Simulation summary

[r²SCAN] self-trapped holes (a peroxide at charge +2) in amorphous In-Ga-Zn oxide (In:Ga:Zn = 1:2:1), on atoms within a few Å of an O site at the top of the valence band, originally bonded to Ga at 1.78 Å, Zn at 1.96 Å, In at 2.02 Å (remark: a learned potential made the glass; not checked against measurements, and a related check on crystals missed; one site in one model; includes a lasting rearrangement of the glass): transition level below conduction band (+2/0) = 1.40 eV, transition level above valence band (+2/0) = 0.24 eV
[HSE] N_O in low-density a-InGaZnO4 (5.24 g/cm³), on a host O site, original nearest neighbours Ga (1.80 Å), Ga (1.87 Å) and Zn (1.95 Å) (remark: a learned potential made the glass; not checked against measurements, and a related check on crystals missed; the RPA puts such levels lower in energy; one site in one model): transition level below conduction band (+1/-1) = 0.99 eV
[HSE] amorphous In2O3 containing one interstitial O2 molecule, at a site beside a void where it rests at charge 0 as a triplet O2 molecule, with O bonded to In at 2.62 Å, In at 2.64 Å, and O bonded to no metal (remark: a learned potential made the glass; not checked against measurements, and a related check on crystals missed; one site in one model): transition level below conduction band (0/-2) = 0.20 eV, transition level below conduction band (0/-1) = 0.43 eV, transition level below conduction band (-1/-2) = -0.03 eV
[HSE06 (relaxed in HSE06)] substitutional nitrogen impurity (N_O) in an amorphous oxide of In and Ga in the atomic ratio 1:5, site: O, original bonds: O–Ga 1.84 Å, O–Ga 1.90 Å, O–Ga 1.98 Å (remark: a learned potential made the glass; not checked against measurements, and a related check on crystals missed; one site in one model; includes a lasting rearrangement of the glass): transition level below conduction band (0/-1) = 1.21 eV, transition level above valence band (+1/-1) = 2.19 eV, transition level above valence band (0/-1) = 2.02 eV
[DD-PBE0] substitutional nitrogen impurity (N_O) in an amorphous oxide of In and Zn in the atomic ratio 1:2, original local environment of the O site: 2 Zn at 2.00 and 2.09 Å, 2 In at 2.08 and 2.09 Å (remark: a learned potential made the glass; not checked against measurements, and a related check on crystals missed; one site in one model; may include the glass's own relaxation): transition level below conduction band (+1/-1) = 0.64 eV, transition level above valence band (+1/-1) = 2.14 eV
[r²SCAN] substitutional chlorine impurity (Cl_O) in an amorphous oxide of Ga and Zn in the atomic ratio 5:1, site: O, original bonds: O–Ga 1.83 Å, O–Ga 1.84 Å, O–Ga 1.92 Å (remark: a learned potential made the glass; not checked against measurements; one site in one model; the ion has left its site, so it's more like an interstitial near a neutral vacancy): transition level below conduction band (+1/-1) = -0.42 eV
[HSE06 (relaxed in HSE06)] single N-for-O substitution in an amorphous oxide with cation composition In:Ga:Zn = 2:2:1, site: O, original bonds: O–In 2.04 Å, O–In 2.06 Å, O–In 2.07 Å (remark: a learned potential made the glass; not checked against measurements, and a related check on crystals missed; the RPA puts such levels lower in energy; one site in one model): transition level below conduction band (+1/-1) = 1.09 eV
[r²SCAN] O_i in a-In-Ga-Zn-O (In:Ga:Zn = 10:1:1), site with a peroxo group for q = 0, binding Zn (2.00 Å) and In (2.14 Å) through one O, and two In (2.17, 2.41 Å) through the other (remark: a learned potential made the glass; not checked against measurements, and a related check on crystals missed; the RPA puts such levels lower in energy; one site in one model): transition level below conduction band (0/-2) = 0.48 eV
[HSE06 (relaxed in HSE06)] H_i in a-In-Ga-Zn-O (In:Ga:Zn = 5:1:6), S5 (162-atom structural model) (remark: a learned potential made the glass; not checked against measurements; the RPA puts such levels lower in energy): transition level below conduction band (+1/-1, between each charge's most stable site, counting only the hydride at -1) = -0.76 eV, transition level below conduction band (+1/-1, between each charge's most stable site) = -0.53 eV
[DD-PBE0] substitutional fluorine impurity (F_O) in an amorphous oxide of In and Ga in the atomic ratio 2:1, on a host O site, original nearest neighbours Ga (1.92 Å), Ga (1.94 Å) and In (2.06 Å) (remark: a learned potential made the glass; not checked against measurements; one site in one model; includes a lasting rearrangement of the glass): transition level below conduction band (+1/-1) = -0.93 eV
[DD-PBE0] O_i in a-In-Ga-Zn-O (In:Ga:Zn = 1:1:2), at a site where it rests at charge 0 as a peroxide ion, with O bonded to Ga at 1.90 Å, In at 2.47 Å, and O bonded to Ga at 1.89 Å, Zn at 2.03 Å (remark: a learned potential made the glass; not checked against measurements, and a related check on crystals missed; a single hole may be bound too weakly; one site in one model; includes a lasting rearrangement of the glass; a lower form of another sort isn't counted): transition level below conduction band (-1/-2) = 2.13 eV, transition level above valence band (-1/-2) = 1.42 eV
[HSE06 (relaxed in HSE06)] O_i in a-In-Zn-O (In:Zn = 2:1), at a site where it rests at charge 0 as a peroxide ion, with O bonded to Zn at 2.03 Å, In at 2.18 Å, Zn at 2.44 Å, and O bonded to Zn at 2.09 Å, In at 2.28 Å, In at 2.56 Å (remark: a learned potential made the glass; not checked against measurements, and a related check on crystals missed; one site in one model): transition level below conduction band (0/-1) = -0.05 eV, transition level below conduction band (-1/-2) = 0.80 eV, transition level above valence band (0/-2) = 1.67 eV, transition level above valence band (0/-1) = 2.10 eV, transition level above valence band (-1/-2) = 1.25 eV
[DD-PBE0] self-trapped holes (a peroxide at charge +2) in amorphous In-Zn oxide (In:Zn = 5:1), on atoms within a few Å of an O site at the top of the valence band, originally bonded to Zn at 1.90 Å, In at 2.09 Å, In at 2.22 Å (remark: a learned potential made the glass; not checked against measurements, and a related check on crystals missed; one site in one model): transition level below conduction band (+2/0) = 1.18 eV, transition level above valence band (+2/0) = 1.48 eV
[r²SCAN] H_i in a-In-Ga-O (In:Ga = 1:2), S3 (180-atom structural model) (remark: a learned potential made the glass; not checked against measurements; the RPA puts such levels lower in energy): transition level below conduction band (+1/-1, between each charge's most stable site, counting only the hydride at -1) = -0.87 eV, transition level below conduction band (+1/-1, between each charge's most stable site) = -0.79 eV
[HSE06 (relaxed in HSE06)] single N-for-O substitution in an amorphous oxide with cation composition In:Ga:Zn = 2:1:2, O site originally coordinated by two Zn at 1.93 and 1.93 Å and two In at 2.16 and 2.22 Å (remark: a learned potential made the glass; not checked against measurements, and a related check on crystals missed; one site in one model): transition level below conduction band (+1/0) = 0.90 eV, transition level below conduction band (0/-1) = 1.04 eV, transition level above valence band (+1/-1) = 1.39 eV, transition level above valence band (+1/0) = 1.46 eV, transition level above valence band (0/-1) = 1.32 eV
[r²SCAN] substitutional fluorine impurity (F_O) in an amorphous oxide of Ga and Zn in the atomic ratio 1:1, on a host O site, original nearest neighbours Ga (1.84 Å), Ga (1.86 Å) and Zn (1.94 Å) (remark: a learned potential made the glass; not checked against measurements; one site in one model): transition level below conduction band (+1/-1) = -0.59 eV
[HSE] vacant O site in amorphous In–Zn oxide (In:Zn = 1:5), S5 (150-atom structural model) (remark: a learned potential made the glass; not checked against measurements; the RPA puts such levels lower in energy): transition level below conduction band (+2/0, between each charge's most stable site) = -0.07 eV
[r²SCAN] an interstitial O2 molecule in amorphous In-Ga-Zn oxide (In:Ga:Zn = 2:3:1), at a site beside a void where it rests at charge 0 as a triplet O2 molecule, with O bonded to no metal, and O bonded to no metal (remark: a learned potential made the glass; not checked against measurements, and a related check on crystals missed; one site in one model): transition level below conduction band (0/-2) = 0.19 eV, transition level below conduction band (0/-1) = 0.18 eV, transition level below conduction band (-1/-2) = 0.19 eV
[HSE06 (relaxed in HSE06)] F on O's site in amorphous In-Ga-Zn oxide (In:Ga:Zn = 1:3:2), at an O site originally bonded to Ga at 1.84 Å, Ga at 1.85 Å, Zn at 1.99 Å (remark: a learned potential made the glass; not checked against measurements; one site in one model; the ion has left its site, so it's more like an interstitial near a neutral vacancy): transition level below conduction band (+1/-1) = -0.16 eV
[HSE] an O vacancy holding one H in amorphous Ga-Zn oxide (Ga:Zn = 2:1), mean over 8 sites with 3 Ga around the site (remark: a learned potential made the glass; not checked against measurements; the RPA puts such levels lower in energy; some of its traps are shallow in r2SCAN, and may ionise in a larger cell): transition level below conduction band (+1/-1) = -0.01 eV, transition level below conduction band (+1/-1, after any downhill hop at each charge) = -0.09 eV
[DD-PBE0] interstitial O2 in amorphous In-Zn-O (In:Zn = 1:1), at a site beside a void where it rests at charge -1 as a superoxide ion, with O bonded to Zn at 1.99 Å, Zn at 2.09 Å, and O bonded to Zn at 2.32 Å, In at 2.41 Å (remark: a learned potential made the glass; not checked against measurements, and a related check on crystals missed; one site in one model; includes a lasting rearrangement of the glass): transition level below conduction band (-1/-2) = 1.13 eV
[HSE] H_i in a-In-Zn-O (In:Zn = 1:3), S3 (153-atom structural model) (remark: a learned potential made the glass; not checked against measurements; the RPA puts such levels lower in energy): transition level below conduction band (+1/-1, between each charge's most stable site, counting only the hydride at -1) = -1.30 eV, transition level below conduction band (+1/-1, between each charge's most stable site) = -1.20 eV